Calculated properties

We ran PBEsol on MnCo2Bi3S6 (space group C2/m) and found that its formation energy is -0.43 eV/atom.

When CdLi2SiS3Te (space group Cm) is calculated with MACE-MPA-0 (machine-learned potential), the volume is 23.3 Å³/atom.

When AlPt2Ti (space group P4/mmm) (-1% biaxial strain in the (001) plane) is calculated with PBEsol, the lattice constant a is 2.802 Å and the lattice constant c is 7.370 Å.

When the (100) surface of Ni2CaP4 (space group Fddd) (3.8 Å thin film) is calculated with r2SCAN+rVV10, the work function is 4.46 eV.